* W (110), bare, HfCl4 adsorbed on a full inhibitor layer of imidazole (bound by imidazole → C3H3N2* + ½ H2; 6.1 per nm²), slab cell with a surface area of 1.48 nm²: optB88-vdW//r²SCAN+rVV10 (remark: not checked against measurements) molecular adsorption energy (negative if bound) -1.13 eV
* bare (100) face of TiN, MoO2Cl2 adsorbed on a full inhibitor layer of 2,2,6,6-tetramethyl-3,5-heptanedione (enol) (bound by Hthd → C11H19O2* + ½ H2; 1.7 per nm²), less one molecule per cell,, slab cell with a surface area of 1.78 nm²: rev-vdW-DF2//r²SCAN+rVV10 (remark: not checked against measurements; its electronic state is in doubt) molecular adsorption energy (negative if bound) -4.06 eV
* Ru (0001), bare, HfCl4 adsorbed on a full inhibitor layer of 1-octanethiol (bound by OctSH → C8H17S* + ½ H2; 5.7 per nm²), slab cell with a surface area of 1.57 nm²: rev-vdW-DF2//r²SCAN+rVV10 (remark: not checked against measurements) molecular adsorption energy (negative if bound) -0.26 eV
* amorphous SiO2 surface bearing 4.1 OH groups per nm², bis(ethylcyclopentadienyl)ruthenium adsorbed on a full inhibitor layer of (tert-butyl)(dimethylamino)dimethylsilane (bound by SiMe2(tBu)(NMe2) + H* → SiC6H15* + C2H7N; 2.1 per nm²), slab cell with a surface area of 1.45 nm²: r²SCAN+rVV10 (remark: not checked against measurements; one patch of a glass that a learned potential made; the slab has a lower form) molecular adsorption energy (negative if bound) -0.81 eV
* Cu (110), bare, HfCl4 adsorbed on a full inhibitor layer of aniline (bound by aniline → C6H6N* + ½ H2; 3.7 per nm²), slab cell with a surface area of 1.08 nm²: optB88-vdW//r²SCAN+rVV10 (remark: not checked against measurements) molecular adsorption energy (negative if bound) -0.67 eV
* amorphous HfO2 surface bearing 6.7 OH groups per nm², MoCl5 adsorbed on a full inhibitor layer of acetylacetone (enol) (bound by Hacac + OH* → C5H7O2* + H2O; 3.3 per nm²), slab cell with a surface area of 1.19 nm²: optB88-vdW//r²SCAN+rVV10 (remark: not checked against measurements; an electron may have moved between the precursor and the surface; one patch of a glass that a learned potential made; the adsorbed precursor is ionized, so this holds only at about one per cell) molecular adsorption energy (negative if bound) -1.11 eV